When Ca on Ga's site next to Fe on Ga's site in wurtzite GaN (space group P63mc) (charge -1, spin 5/2, about Cs symmetry, nucleus: Ga with 4 N at 1.94 to 1.96 Å, 3.19 Å from the atom with the most spin, mean of 2 alike) is calculated with DD-PBE0 on HSE06 geometries (remark: the isotropic part lacks core polarization), the ⁶⁹Ga isotropic hyperfine coupling is 6.64 MHz and the dipolar hyperfine coupling T(⁶⁹Ga) (A∥ = A_iso + 2T) is 0.96 MHz.
We ran PBEsol on HSE06 geometries on a hydrogen–nitrogen defect pair (H(i)–N(As)) in zinc-blende gallium arsenide (space group No. 216) (charge 0, spin 1/2, about C3v symmetry, nucleus: As with 4 Ga at 2.43 to 2.45 Å, 2.43 Å from the atom with the most spin, mean of 3 alike) (remark: the isotropic part lacks core polarization; in a test radical the isotropic part was over 25% off the all-electron value) and found that its ⁷⁵As isotropic hyperfine coupling constant a_iso is 52.3 MHz and its axial hyperfine interaction parameter b for ⁷⁵As (where A∥ = a + 2b) is 13.2 MHz.
We ran r2SCAN+rVV10 on an orthorhombic (Pca2_1) Hf0.5Zr0.5O2(001) ferroelectric capacitor with Ti-terminated TiN(111) electrodes at zero bias (8 cation planes thick, ordered alloy, rock-salt TiN strained to fit the film, abrupt single-domain model, polarization counted from cubic fluorite, with 1/2 O added for each outermost cation at its top interface, at the bottom electrode) (remark: this method missed its lab check; electrons in the film probably pin an interface's barrier; includes any change in the interface's bonding) and found that its n-type Schottky barrier for P away from the electrode relative to P toward it is 0.48 eV.
We ran HSE06 on near-interface O vacancy in Al2O3/Al0.25Ga0.75N(0001) (amorphous Al2O3 on Al0.25Ga0.75N(0001) (Ga face), interface no. 1, 3.1 Å from the interface into the Al2O3, site with 3 Al nearest neighbours) (remark: one site in one model; this method missed its lab check) and found that its Fermi contact coupling of 27Al at the atom carrying the most spin, charge state +1 is 734.5 MHz.
When near-interface O interstitial in HfO2/Ge(001) (0.5 Å into the Ge from interface 1, the upper (001) face of Ge against HfO2, bonded to 2 Ge at charge +2, bonded to 1 Ge + 1 Hf at charge -2, Fermi level at the VBM of Ge, against O2 molecules) is calculated with HSE06 (remark: one site in one model; the defect moves or rebonds away from this site; its depth differs with its charge; not checked against measurements), the formation energy, charge state -1 is -1.35 eV and the formation energy, charge state -2 is -1.09 eV.
We ran rev-vdW-DF2 on an ordered monolayer of the phosphonic acid C18H39O3P (R-PO(OH)2 → RPO3H* + ½ H2, R = octadecyl) on bare TiN(100) (3.74 molecules per nm², 1 per cell) and found that its no. of gauche bonds in tails is 0 per cell, its number of adsorbate–surface bonds averaged over the molecules is 2 per molecule and its average O(molecule)–Ti(surface) bond distance is 2.07 Å.
We ran PBEsol on HSE06 geometries on an N vacancy with added Cl (charge 0; 1.9 Å into the amorphous SiO2 from the interface; nearest its centre are Cl at 0.0 Å, Si at 2.1 Å and Si at 2.2 Å) in a stack of SiO2 on Si3N4 (remark: atoms' shifts narrowly missed their lab check; one small model of the interface; atoms move off their sites) and found that its initial-state O 1s XPS shift produced by the defect at a single atomic site 2.9 Å from its center is 0.70 eV, its defect-induced chemical shift of the oxygen 1s binding energy (initial state, one atom, lower-valued of 2 environments at 3.1 Å from the defect centre) is 0.06 eV, its defect-induced initial-state O 1s binding-energy shift for one atom 3.1 Å from the defect center (higher-valued of 2 site types at that distance) is 0.25 eV, its defect-induced chemical shift of the nitrogen 1s binding energy (initial state, one atom, lower-valued of 2 environments at 3.2 Å from the defect centre) is 1.01 eV, its defect-induced initial-state N 1s binding-energy shift for one atom 3.2 Å from the defect center (higher-valued of 2 site types at that distance) is 1.14 eV and its initial-state N 1s XPS shift produced by the defect at a single atomic site 3.3 Å from its center is 0.60 eV.
When the reaction Si3H8* → SiH3SiH2* + SiH3* on Si-terminated NbSi2(10-12) whose surface already holds 3.9 N(CH3)2 per nm² (1.53 nm² surface supercell) is calculated with harmonic transition-state theory on rev-vdW-DF2 (remark: this method missed its lab check on clean surfaces' barriers; an adsorbed state may be short-lived; it may split as it lands; the surface itself rearranges; the layer rearranges into a higher form than its reference, and a lower one may exist; only an estimate, as no saddle converged), the log10(kf/s⁻¹) at 200 °C is 2.7, the log10(kf/s⁻¹) at 300 °C is 3.7 and the log10(kf/s⁻¹) at 400 °C is 4.4.